Simulation summary

Calculations on a 3-atom Rh cluster on monolayer MoSe2 (unreacted with the surface) with r²SCAN+rVV10 (remark: this method missed its lab check; rests on an intact structure that is metastable against reacting with the surface) yield an energy of the heaped or upright form less the flat-lying form of 0.22 eV.
Calculations on a single N atom inserted into amorphous WSi2 (in one cell, at the highest saddle of the easiest endless path, with nearby atoms Si 1.79, Si 1.85, Si 1.99, W 2.35 Å away) with DFT (r2SCAN) (remark: a learned potential made the glass; no mode is imaginary here, as the unstable one also moves the host) yield a vibrational frequency of N in the fixed host (lowest of three modes) of 248 cm⁻¹, a vibrational frequency of N in the fixed host (middle of three modes) of 478 cm⁻¹ and a vibrational frequency of N in the fixed host (highest of three modes) of 602 cm⁻¹.
With r²SCAN+rVV10, we obtain for an antipolar Pbca ZrO2 (011) slab in vacuum (8 cation layers) (indexing cell: 10.1 × 5.3 × 5.1 Å, adsorbates: none) (remark: this method missed its lab check) a change from the bulk in the spacing between cation layers 1 and 2 (counted from the surface, mean of both faces) of -10.1 %, a change from the bulk in the spacing between cation layers 2 and 3 (counted from the surface, mean of both faces) of 3.1 %, a change from the bulk in the spacing between cation layers 3 and 4 (counted from the surface, mean of both faces) of -0.5 % and a change from the bulk in the spacing between cation layers 4 and 5 (counted from the surface, mean of both faces) of 0.3 %.
Calculations on a wurtzite-structured GaN(0001) thin film with rhenium (0001) top and bottom electrodes shorted together (8 cation planes thick, hcp Re strained to fit the film, abrupt single-domain model) with LDA on r²SCAN+rVV10 geometries (remark: not checked against measurements; a band edge may be pinned at the Fermi level) yield an out-of-plane electric field in the film (negative if it opposes the polarization) of 4.8 MV/cm.
With r²SCAN+rVV10, we obtain for an isolated Cs atom on suspended single-layer h-BN containing a hexavacancy whose 6 edge atoms are each passivated by one H (saddle-point geometry for through-sheet diffusion) a shortest Cs-N distance of 3.03 Å and a deformation energy of the sheet of 2.15 eV.
Calculations on a Ge dangling bond (backed by three O) with added F near the interface of nitrided GeO2 on Ge(001) (5.1 Å into the amorphous GeO2 from interface 1) with HISS (remark: one site in one model; the site was built around H, so may be tight; a lower structure may be missing; not checked against measurements) yield a passivation reaction energy (negative if exothermic) exchanging atoms with F2 molecules (Fermi level at mid-gap of Ge) of -4.81 eV and a passivation reaction energy (negative if exothermic) from HF, releasing 1/2 H2 (Fermi level at mid-gap of Ge) of -1.77 eV.
Calculations on A15 GeMo3 (after r2SCAN structural relaxation) with LAK + Boltzmann transport with a constant mean free path (remark: the same calculation in r2SCAN missed its lab check; the mean Hall coefficient's sign depends on the scattering that is assumed) yield an ordinary weak-field Hall coefficient at 295 K (negative if electron-like) of -0.426 ×10⁻¹⁰ m³/C.
With optB88-vdW//rev-vdW-DF2, we obtain for Cl abstraction from adsorbed cyclo[C(CH2CH3)(SiCl2)CHCHCHCH] giving adsorbed cyclo[C(CH2CH3)(SiCl)CHCHCHCH] and adsorbed Cl on Ru/Si-terminated CsCl-type RuSi(110) (remark: the same calculation in rev-vdW-DF2 missed its lab check) an activation barrier from the adsorbed reactant of 0.62 eV.
With DFT (r2SCAN), we obtain for an O atom (bonded to 1 In and 2 Ga; 2.60 Å from the defect) at interstitial H (charge -1; as H on metal; nearest metals In at 1.7 Å, Zn at 1.9 Å, Ga at 2.3 Å, Ga at 2.9 Å and In at 3.3 Å) in amorphous In-Ga-Zn-O (In:Ga:Zn = 1:3:2) (remark: not checked against measurements; a learned potential made the glass; usually not the lowest form at this charge; without the cell's charged background, about 0.2 eV higher per unit of positive charge; with the core hole its sign may differ) an initial-state O 1s binding-energy shift (relative to its element's mean in the defect-free film) of 0.31 eV and an initial-state O 1s binding-energy shift (relative to the same atom without the defect) of 0.08 eV.
Calculations on gaseous SiEtCl⁻ (doublet, anion of: chloro(ethyl)silicon) with ωB97X-D3(BJ) yield a Hirshfeld charge on the Si atom of -0.31 e, a Hirshfeld charge on the ethyl ligand of -0.34 e, a Hirshfeld charge on the Cl atom of -0.35 e, a Hirshfeld spin population on the Si atom of 0.80, a Hirshfeld spin population on the ethyl ligand of 0.12 and a Hirshfeld spin population on the Cl atom of 0.07.
With rev-vdW-DF2, we obtain for Au on Pt's site beside a vacancy of Se in free-standing monolayer 1T-PtSe2 (remark: depends on the cell's size; not checked against measurements) a formation energy when neutral (from fcc Au, fcc Pt and solid Se) of 2.78 eV.
Calculations on an O atom (bonded to 1 In and 3 Zn; 2.93 Å from the defect) at an O vacancy (charge 0; the missing O was bonded to 1 In and 3 Zn; nearest metals Zn at 1.7 Å, In at 1.9 Å, Zn at 2.1 Å, Zn at 2.4 Å and Zn at 3.2 Å) in amorphous indium zinc oxide with an atomic In:Zn ratio of 1:3 with DFT (r2SCAN) (remark: not checked against measurements; a learned potential made the glass; it may ionize in a larger cell; with the core hole its sign may differ) yield an initial-state O 1s binding-energy shift (relative to its element's mean in the defect-free film) of -0.13 eV and an initial-state O 1s binding-energy shift (relative to the same atom without the defect) of 0.01 eV.
Calculations on a C atom (in CO; bonded to O, and to N and Si of the surface) of reacted CO (turned into CH2NO (with NH2 from the slab, on Si)) on β-Si3N4(0001) with 6.0 NH2 and 6.0 NH per nm² (coverage 0.67 per nm²) with r²SCAN ΔSCF on r²SCAN+rVV10 geometries (remark: not checked against measurements; other products may be lower; less sure, as electrons probably drifted into a level that the hole pulls down) yield a core-level C 1s binding-energy shift (relative to C bonded to O in gaseous CO) of -5.50 eV and a final-state (screening) part of the C 1s shift (relative to C bonded to O in gaseous CO) of -3.92 eV.
With RPBE on r²SCAN geometries, we obtain for Au on N's site in TiAlN2 (I41/amd) (an ordered alloy) (remark: not checked against measurements) a solution energy (against bulk Au and N2) of 8.77 eV.
With B2GP-PLYP-D3(BJ)//ωB97X-D3(BJ), we obtain for the electron-induced dipolar dissociation of gaseous SiH3(OCH2CF3) into H⁻ and rearranged SiH2(OCH2CF3)⁺ (remark: not checked against measurements) a thermochemical threshold energy at 0 K of 9.77 eV.
With r²SCAN+rVV10, we obtain for a C atom (in C2H5S; bonded to 3 H and C) of reacted EtSH (split into C2H5S (on Mo) and H (on Mo)) on Mo(110), with half a layer of O in threefold hollows (2×1) (coverage 0.89 per nm²) (remark: other products may be lower) a bond length C-H of 1.09 Å, a bond length C-C of 1.51 Å and a height above the adsorbate-free surface's top heavy atom of 3.1 Å.
With RPBE//r²SCAN+rVV10, we obtain for the reaction H(g) → H(surface) on silicon (111) surface, fully hydrogen-terminated with one H per top Si atom, after adsorbing 5.2 H per nm² (simulation cell with a 1.15 nm² cross-section parallel to the surface) (remark: r2SCAN+rVV10 missed its lab check on metals; a rebuilt layer, which a real surface needn't reach) a mean reaction energy (from zero up to this coverage) of -2.12 eV.
With transition-state theory on r²SCAN+rVV10, we obtain for the reaction PH2C(CH3)3(g) → PHC(CH3)3* + H* (dissociative adsorption; PHC(CH3)3 goes to the Ga atom and H to the As atom) at a threefold atom at the trench's edge and the dimer atom that it bears (bare Ga and bare As) on clean GaAs(001) β2(2×4) (cell cross-section 2.55 nm² parallel to the surface) (remark: this method missed its lab check on barriers) a log10 of the rate constant of crossing the barrier in s⁻¹ (from the adsorbed state, 400 °C) of 3.7, a log10 of the rate constant of crossing the barrier in s⁻¹ (from the adsorbed state, 550 °C) of 5.4 and a log10 of the rate constant of crossing the barrier in s⁻¹ (from the adsorbed state, 700 °C) of 6.6.
With ωB97M-V//ωB97X-D3(BJ), we obtain for gaseous SeF6 (name: selenium hexafluoride) a F 2p share of the extra electron's orbital in the relaxed anion of 64 %, a Se 4s share of the extra electron's orbital in the relaxed anion of 33 % and a root-mean-square radius of the extra electron's orbital in the relaxed anion of 1.8 Å.
With CCSD(T)//PBE0-D3(BJ), we obtain for the gas-phase reaction Al(C2H5)2Br → Al(C2H5) + CH3CH2Br (remark: not checked against measurements) a reaction enthalpy at 298 K of 313.5 kJ/mol.
With DFT (r2SCAN), we obtain for an interstitial O at the Σ5 symmetric tilt grain boundary (310)[001] in NiSi2 with the fluorite (CaF2) structure (A = 0.92 nm² per solute) (remark: not checked against measurements) a segregation energy from an interstitial site in bulk NiSi2 (negative if bound) (most stable site) of -1.72 eV.
With r²SCAN on r²SCAN+rVV10 geometries, we obtain for an O atom (in OH; bonded to H, and to Si of the surface) of reacted EtCOOH (split into C3H5O (on Co and Si) and OH (on Si)) on clean CoSi2(111) surface with Si–Co–Si trilayer termination (surface concentration Γ = 0.91 nm⁻²) (remark: other products may be lower) a Bader charge of O (ground state) of -1.44 e, a Bader charge of O (with the core hole, counting its charge) of -0.92 e and an adsorbate's gain of Bader electrons with the core hole (which overstates the charge transfer) of 0.39.
Calculations on the reaction IMe → C5H7N2* + H* (by C-H scission; IMe = 1,3-dimethylimidazol-2-ylidene) on bare Ru(0001) (1.01 nm² cell) with optB88-vdW//r²SCAN+rVV10 (remark: not checked against measurements) yield a reaction energy (from the separated reactants to the adsorbed products, with the surface annealed) of -2.88 eV.
Calculations on Cl-substituted AlN(0001) (3.0 NH2 replaced per nm², top Al initially 75% NH2-capped and 25% NH3-capped) (simulation cell with a 1.00 nm² cross-section parallel to the surface) with HSE06//r²SCAN+rVV10 (remark: the polar slab has an unscreened field) yield a highest occupied level of the slab's upper half (relative to vacuum) of -6.31 eV.